Crystal, Symmetry, System, Functional, Result
YGaF6, Fm-3m, -1% biaxial strain in the (001) plane, PET-MAD-S 1.6+D3(BJ) (machine-learned potential), "energy relative to the unstrained cell 2.832 meV/atom; mean in-plane stress, positive in tension -2.775 GPa"
ZrSn3S7Se, P3m1, +1.12% shear strain between [11-20] and [1-100], PET-MAD-S 1.6+D3(BJ) (machine-learned potential), energy relative to the unstrained cell 0.418 meV/atom; shear stress 0.513 GPa
SnSi6C, Pm, -0.75% biaxial strain in the (100) plane, r2SCAN+rVV10, "energy relative to the unstrained cell 1.585 meV/atom; mean in-plane stress, positive in tension -1.846 GPa"
SbNO, Cc, -0.5% biaxial strain in the (001) plane, PBEsol, "energy relative to the unstrained cell 0.075 meV/atom; mean in-plane stress, positive in tension -0.118 GPa"
TiRuFeGe, F-43m, -1.5% uniaxial strain along [001], r2SCAN, "energy relative to the unstrained cell 3.151 meV/atom; uniaxial stress, positive in tension -5.285 GPa"
InGa2Al2As5, I-4m2, +1.5% uniaxial strain along [110], PBEsol, "energy relative to the unstrained cell 1.158 meV/atom; uniaxial stress, positive in tension 1.058 GPa"
Li4Se3S, P3m1, +3.6% shear strain between [0001] and [11-20], r2SCAN, energy relative to the unstrained cell 0.509 meV/atom; shear stress 0.268 GPa
orthorhombic perovskite BaTiO3, -, +2.25% shear strain between [001] and [010], PBEsol, energy relative to the unstrained cell 0.462 meV/atom; shear stress 0.538 GPa
GaAl3P2Sb2, R3m, +1.2% shear strain between [11-20] and [1-100], r2SCAN, energy relative to the unstrained cell 0.471 meV/atom; shear stress 0.507 GPa
rhombohedral BiAlO3, -, +1.6% biaxial strain in the (11-20) plane, optB88-vdW, "energy relative to the unstrained cell 4.628 meV/atom; mean in-plane stress, positive in tension 3.906 GPa"
rock-salt SnSe, Fm-3m, +1.2% uniaxial strain along [110], PET-OMAD-S (machine-learned potential), "energy relative to the unstrained cell 0.438 meV/atom; uniaxial stress, positive in tension 0.439 GPa"
2H-YCuO2, -, -0.8% uniaxial strain along [0001], r2SCAN, "energy relative to the unstrained cell 0.674 meV/atom; uniaxial stress, positive in tension -1.756 GPa"